{"compound": "[Hf(C2H4NO2)2(OH)3]⁻ dissolved in water", "system": "pentagonal bipyramidal, singlet, ligand bound by 2 amine N and 2 carboxyl O; ligand, in any protonation state: glycinate", "method": "B3LYP-D4/C-PCM with no outer waters", "highest harmonic vibrational frequency [cm⁻¹]": 3850}
{"compound": "[Zr(C2H4NO2)2(OH)3]⁻ dissolved in water", "system": "pentagonal bipyramidal, singlet, ligand bound by 2 amine N and 2 carboxyl O; ligand, in any protonation state: glycinate", "method": "B3LYP-D4/C-PCM with no outer waters", "highest harmonic vibrational frequency [cm⁻¹]": 3845}
{"compound": "water-solvated [Sb(C2H3O2)2(OH)(H2O)] complex", "system": "seesaw, singlet, ligand bound by 2 carboxyl O; ligand, in any protonation state: acetate", "method": "B3LYP-D4/C-PCM with no outer waters", "highest harmonic vibrational frequency [cm⁻¹]": 3792}
{"compound": "[Ce(C6H4O2)2(C6H5O2)(OH)]³⁻ in aqueous solution", "system": "roughly octahedral, doublet, ligand bound by 5 phenolic O, protonated at phenolic O; ligand, in any protonation state: catecholate", "method": "B3LYP-D4/C-PCM with no outer waters", "highest harmonic vibrational frequency [cm⁻¹]": 3861}